Computed values

compound & symmetry & case & method & remark & result \\
\hline
monoclinic zirconium(IV) oxide & - & complex formed by an O interstitial and an O interstitial, charge state -2, C1 symmetry & PBEsol at r²SCAN's lattice & - & d(O–O) at the defect 1.433 Å \\
Mo(110)-(2×1)-O, 0.5 ML O in threefold hollow sites & - & one impact of a neutral 15 eV Ar atom, along the normal, aimed 0.1 Å from the highest Mo atom, closest distance of the line 1.77 Å to O 1.1 Å above the top and 1.78 Å to O 1.1 Å above the top, with the slab at 0 K, depths taken from the host's highest atom, positive beneath, negative above & r²SCAN molecular dynamics & one trajectory, not a mean & slab kinetic energy at 334.5 fs 3.00 eV \\
amorphous Ga-Zn-O (Ga:Zn = 1:1) containing one interstitial O2 molecule & - & adjacent to a void, where the 0 charge state is a spin-triplet O2 molecule with one O coordinated to Zn at 2.36 Å and the other to no cation, EF at the conduction band edge, with respect to gaseous O2 & hybrid DFT (HSE06) & a learned potential made the glass; not checked against measurements, and a related check on crystals missed; without dispersion; one site in one model & charged-state formation energy (q = 0) 0.88 eV; charged-state formation energy (q = -1) -0.20 eV; charged-state formation energy (q = -2) -1.01 eV \\
initially clean Ge(100)-p(2×2) (asymmetric dimers) with 12.5 Br/nm² added & - & recoil ejection of GeBr2 from the surface, recoil group: whole GeBr2, direction: outward normal, Ge-Ge bonds to surface: 2, depth of group's Ge below highest atom: 1.57 Å, cell: 1.28 nm², temperature: 0 K & r²SCAN+rVV10 on r²SCAN geometries & the same calculation in r2SCAN missed its lab check on differences between elements' cohesive energies & frozen-geometry removal energy E_rem of neutral GeBr2 2.56 eV \\
m-hafnium(IV) oxide & - & complex formed by Y incorporated on the Hf sublattice and F incorporated on the O sublattice, ground-state structure at each charge state q & DD-r²SCAN & the supercell may bias an open shell's anisotropy; not checked against measurements & lowest principal value of the elastic dipole tensor for q = -1, EF = E_VBM (positive = expansive) 8.8 eV; median eigenvalue of Pij for q = -1 and EF = Ev (positive = lattice expansion) 10.6 eV; largest principal value of the elastic dipole tensor in charge state -1 with the Fermi level at the VBM (positive for lattice expansion) 16.2 eV \\
4H-carborundum & P6_3mc, no. 186 & vanadium incorporated on the Si sublattice, 4H polytype, charge 0, spin 1/2, on the quasi-cubic site of Si, about Cs symmetry, nucleus: Si with 4 C at 1.87 to 1.89 Å, 3.09 Å from the atom with the most spin, mean of 2 alike, the lower in isotropic coupling's size of 2 such & r²SCAN on HSE06 geometries & - & atomic spin population (Voronoi partitioning) 0.000 electrons \\
RhAl(110)/O-terminated α-quartz SiO2(0001) coincidence interface with Ru substituted on Rh sites & - & solute on the most open Rh site, one per 1.25 nm², 10:6 cell match, 0° rotation, SiO2 strain 0.9% and -1.1% & DFT (r2SCAN) & not checked against measurements; an idealized interface, with no sites tried inside the SiO2; the partner has distorted & ΔE_seg from a substitutional site in bulk RhAl (negative = attractive) 0.29 eV \\
an S vacancy near the interface of amorphous HfO2 on monolayer WS2 & - & 1.5 Å into the monolayer WS2 from interface 1, at a site bonded to 3 W & HSE06+D3(BJ) & one site in one model; one charge is only metastable; this method missed its lab check & mass-weighted displacement ΔQ between charge states -1 and -2 2.9 amu^½ Å \\